Calculated properties

Crystal, Symmetry, Case, Theory, Calculated band gap [eV]
B2 MnZn, "Pm-3m, no. 221", in the MnAl lattice, HSE06, 0.00
Al2SbAs, P-4m2, -, HSE06, 1.34
CaIrGe3, I4mm, -, rev-vdW-DF2, 0.00
Rh3NiGa2, "P-3m1, no. 164", -, PBEsol+SOC, 0.00